compound  case  method  remark  average interatomic distance in the bonds that stretch [Å]  Cartesian harmonic force constant k coupling the two atoms along their bond [eV/Å²]  H···O hydrogen-bond length [Å]
a-SiO<sub>2</sub> with 4.1 surface OH sites per nm²  band of the O-H stretch of hydrogen-bonded OH bonded to Si (one mode per cell) at the reacting site before the step O-H* + O-Ru(EtCp)* → (O)2Ru* + EtCpH (earlier: Ru(EtCp)(dmpd) binds at O-H and loses dmpd as Hdmpd; dmpd = 2,4-dimethylpentadienyl), 1.5 nm² cell  r2SCAN+rVV10  one small patch, and a learned potential made the glass  1.014  27.9  1.50